Calculated properties

With r²SCAN+rVV10, we obtain for the reaction Ga(CH3)2* + H* → GaCH3* + CH4(g) (elimination from an adsorbed fragment; the group's CH3 leaves with the other site's H, and its Ga atom bonds to that site) at the two atoms of one dimer (Si-Ga(CH3)2 and Si-H) on Si(001) 2x1 (rest of the surface covered with H) (lateral cell size 2.36 nm²) (remark: its k-points omit Γ, so the gap may be too wide) a vacuum-aligned lowest empty level of the slab after reaction and purge of any gaseous product of -3.38 eV.